Simulation summary

Q: What does rev-vdW-DF2 give for C<sub>6</sub>H<sub>6</sub> on the (111) surface of iridium?
A: The zero-point energy change on adsorption is 0 eV, the net Bader charge on the adsorbate is -0.10 e, the work function change on adsorption (one adsorbate per 1.03 nm²) is -1.18 eV and the highest harmonic wavenumber of the adsorbate is 3051 cm-1.

Q: What does rev-vdW-DF2 give for surface-bound MoF<sub>6</sub> on (001)-oriented, Mo/N-terminated beta-phase Mo<sub>2</sub>N?
A: The zero-point energy change on adsorption is -0.01 eV, the net Bader charge on the adsorbate is -1.58 e, the work function change on adsorption (one adsorbate per 1.08 nm²) is 1.54 eV and the highest harmonic wavenumber of the adsorbate is 638 cm-1.

Task: estimate the rev-vdW-DF2 result for Si<sub>3</sub>H<sub>8</sub>(ads) on Si-terminated WSi<sub>2</sub>(112), tetragonal phase.
Answer: zero-point energy change on adsorption 0.01 eV, net Bader charge on the adsorbate -0.05 e, work function change on adsorption (one adsorbate per 1.24 nm²) -0.06 eV and highest harmonic wavenumber of the adsorbate 2147 cm-1

Task: estimate the rev-vdW-DF2 result for AlH<sub>3</sub> on Al-terminated RuAl(100).
Answer: zero-point energy change on adsorption 0.11 eV, net Bader charge on the adsorbate -0.41 e, work function change on adsorption (one adsorbate per 1.07 nm²) 0.48 eV and highest harmonic wavenumber of the adsorbate 1811 cm-1

Q: What does rev-vdW-DF2 give for cyclo[C(CHCH3)CHCHCHCH] adsorbed on Al/Ni-terminated NiAl(110)?
A: The zero-point energy change on adsorption is -0.02 eV, the net Bader charge on the adsorbate is -1.28 e, the work function change on adsorption (one adsorbate per 0.94 nm²) is -0.75 eV and the highest harmonic wavenumber of the adsorbate is 3111 cm-1.

Task: estimate the rev-vdW-DF2 result for MoOBr3 adsorbed on Si-terminated tetragonal MoSi2(112) (remark: some starts fell apart, so it may be short-lived).
Answer: zero-point energy change on adsorption 0.02 eV, net Bader charge on the adsorbate -2.47 e, work function change on adsorption (one adsorbate per 1.24 nm²) 0.38 eV and highest harmonic wavenumber of the adsorbate 554 cm-1

Q: What does rev-vdW-DF2 give for AlH<sub>2</sub>(N(CH<sub>3</sub>)<sub>2</sub>) adsorbed on Al/Rh-terminated RhAl(110)?
A: The zero-point energy change on adsorption is 0 eV, the net Bader charge on the adsorbate is 0.71 e, the work function change on adsorption (one adsorbate per 1.01 nm²) is -0.65 eV and the highest harmonic wavenumber of the adsorbate is 2998 cm-1.

Task: estimate the rev-vdW-DF2 result for CH<sub>3</sub>NH<sub>2</sub> on the (0001) surface of cobalt.
Answer: zero-point energy change on adsorption 0.08 eV, net Bader charge on the adsorbate 0.09 e, work function change on adsorption (one adsorbate per 0.85 nm²) -1.12 eV and highest harmonic wavenumber of the adsorbate 3385 cm-1

Task: estimate the rev-vdW-DF2 result for HfCl<sub>4</sub> on Hf/N-terminated HfN(100) (remark: the program warned about an electronic state).
Answer: zero-point energy change on adsorption 0.03 eV, net Bader charge on the adsorbate -0.95 e, work function change on adsorption (one adsorbate per 1.03 nm²) 0.70 eV and highest harmonic wavenumber of the adsorbate 286 cm-1

Q: What does rev-vdW-DF2 give for HN(CH<sub>3</sub>)<sub>2</sub> on Si-terminated NiSi<sub>2</sub>(111)?
A: The zero-point energy change on adsorption is 0.08 eV, the net Bader charge on the adsorbate is -0.01 e, the work function change on adsorption (one adsorbate per 1.15 nm²) is -1.12 eV and the highest harmonic wavenumber of the adsorbate is 3271 cm-1.

Q: What does rev-vdW-DF2 give for AlF<sub>3</sub> on the (321) surface of molybdenum?
A: The zero-point energy change on adsorption is 0.01 eV, the net Bader charge on the adsorbate is -0.57 e, the work function change on adsorption (one adsorbate per 1.11 nm²) is 0.57 eV and the highest harmonic wavenumber of the adsorbate is 766 cm-1.

Q: What does rev-vdW-DF2 give for N<sub>2</sub> on Al-terminated Al<sub>3</sub>Ti(110)?
A: The zero-point energy change on adsorption is 0.04 eV, the net Bader charge on the adsorbate is -2.83 e, the work function change on adsorption (one adsorbate per 1.4 nm²) is 0.00 eV and the highest harmonic wavenumber of the adsorbate is 807 cm-1.